Calculated properties

orthorhombic Ni3Fe intermetallic [No. 59], (100) slab, 4.1 Å slab by PET-OMat-S (machine-learned potential) -> γ_surf 2.0 J/m2
monoclinic In6Te4SeS [No. 8] by PBE+D3(BJ) -> effective mass of electrons 0.13 mₑ
rhombohedral Ga3InSbP3 [No. 160] by DFT-PBE -> theoretical band gap 0.2 eV
rhombohedral yttrium indium nitride Y3In2N5 [No. 166], (11-20) slab, 6.9 Å slab by DFT (r2SCAN) -> conduction band minimum below the vacuum level 2.8 eV
cubic AlSb, (110) slab, 11.0 Å slab by PET-MAD-S 1.6+D3(BJ) (machine-learned potential) -> γ_surf 0.8 J/m2
orthorhombic Si4C3Ge [No. 25], substitutional Al on the Si site (AlSi) (next to 2 C), on 1 of 16 sublattice sites by rev-vdW-DF2 (remark: doubtful: it includes the strain energy of another functional's geometry) -> substitution energy E_sub -1.4 eV
YPt2Si2 [P4/nmm], neutral Pt vacancy (5-fold site), 30-atom cell by DFT (r2SCAN) -> average nearest-neighbor outward relaxation at the defect site -0.244 Å, greatest distance moved by any host atom 0.291 Å
PbSbS2Br [C2/m], (100) surface, 13.7 Å film by DFT (r2SCAN) -> VBM depth below vacuum 5.6 eV
c-Si, (001) slab, film thickness: 4.1 Å, termination: H by DFT (r2SCAN) -> excess energy per unit surface area vs. the bulk and free H2 molecules 0.507 J/m2
wurtzite CdS [No. 186], (11-20) slab, 4.2 Å slab by DFT (r2SCAN) -> VBM depth below vacuum 6.4 eV; vs experiment: CdS (P63mc): ionisation energy 7.21 eV
orthorhombic V2Mg2LiNaO8 [No. 38] by PW91 (remark: doubtful: it includes the strain energy of another functional's geometry) -> mixing enthalpy with respect to Cmcm LiMgVO4 and Cmcm NaMgVO4 14.17 meV per atom
In3Ga2AlP6 [C2], (100) surface, 6.0 Å film by DFT (r2SCAN) -> theoretical lowest direct bandgap 1.034 eV